Computed values

Zr2Pt2S2Te5Se (Cm) by rVV10 -> calculated bandgap 0.00 eV